DFT results

According to PET-OMAD-S (machine-learned potential), K2 O6 Ta1 V1 (space group Fm-3m) (keeping the K2TaNbO6 lattice) has a longitudinal sound velocity vl (polycrystalline) of 6.678 km/s, a polycrystalline shear wave velocity of 3.912 km/s and an elastic Debye temperature θD of 553.9 K.

At the PET-MAD-S 1.6 (machine-learned potential) level, C4 Nb3 Ta1 (space group Pmm2) (+1.2% (100) biaxial strain) shows a volume of 12 A^3/atom.

At the LDA level, Rb2TaNbO6 (space group Pm) shows a calculated Eg (direct) of 2.459 eV.

According to WC, hexagonal close-packed Ni has a density of states within about 0.2 eV of the Fermi energy of 2.003 states/eV per atom, a ⟨vF⟩ of 1.977 10⁵ m/s, a spin polarisation of the electronic states near the Fermi level of -82.91 %, a largest local magnetic moment (spin contribution) of 0.676 μ_B and an energy relative to the face-centred cubic (fcc) structure of 29.10 meV per atom. As measured, Ni (fcc, Fm-3m) has an ordered moment of 0.6 μB (for Ni, 0 K, neutron diffraction).

According to PET-OMat-S (machine-learned potential), wurtzite InP (under uniaxial strain of +1.5% in the [0001] direction) has a lowest optical phonon frequency at Γ (imaginary shown as negative) of 54.34 cm^-1.

According to PBE, Ge2 Hf1 O8 Zr1 (space group Cmm2) has a calculated E_gap of 2.3 eV.

At the PET-OMat-S (machine-learned potential) level, Pb3HgSe4 (space group R-3m) (remark: without LO-TO splitting) shows a highest optical phonon frequency at Γ of 146 cm^-1.

At the PBEsol level, double perovskite LiLa2TaO6 (-2% (001) biaxial strain) shows a strain energy of 5.879 meV per atom and a mean in-plane stress (negative in compression) of -3.566 GPa.